Computed values

IrRb4O4 (C2/m), (010) face, slab thickness = 12.9 Å; GGA-PBEsol (remark: doubtful: two programs disagree under PBEsol); E_surf: 0.55 J m⁻²
RhCr (P4/mmm), (110) face, slab thickness = 5.5 Å; BLYP (remark: doubtful: it includes the strain energy of another functional's geometry); E_surf: 1.84 J m⁻²
W4Mo3 (C2/m), (001) surface, 15.6 Å film; BEEF-vdW (remark: doubtful: it includes the strain energy of another functional's geometry); E_surf: 3.87 J m⁻²
Ru2MoNb3 (Cmmm), (100) face, slab thickness = 8.9 Å; GGA-PBEsol; E_surf: 2.67 J m⁻²
CaAu2Si2 (I4/mmm), (100) surface, 6.5 Å film; PET-OMat-S (machine-learned potential); E_surf: 0.81 J m⁻²
BeO (F-43m), (110) face, slab thickness = 10.8 Å; HSE06; E_surf: 1.52 J m⁻²
ordered PbS0.2Se0.6Te0.2 (I4mm), (100) face, slab thickness = 8.7 Å; HSE06; E_surf: 0.19 J m⁻²
WV2Si6 (C222), (001) face, slab thickness = 12.7 Å; r²SCAN; E_surf: 2.11 J m⁻²